{"formula": "SiF2N(CH3)2 adsorbed on Si-terminated CoSi2(111)", "xc": "rev-vdW-DF2", "remark": "this method missed its lab check", "ΔE_f (references: CH4(g), NH3(g), SiH4(g), HF(g), H2(g)) [eV]": -2.73}